DFT results

DFT-r2SCAN gives InNaK₂H₆ [Fm3̄m] a main component V_zz of the EFG tensor at K of 0.00 ×10²¹ V/m², a main component V_zz of the EFG tensor at Na of 0.00 ×10²¹ V/m², a main component V_zz of the EFG tensor at In of 0.00 ×10²¹ V/m², a main component V_zz of the EFG tensor at H of 0.50 ×10²¹ V/m², an asymmetry parameter η of the H EFG tensor of 0.00 and an absolute value of the nuclear quadrupole coupling constant of hydrogen of 0.035 MHz.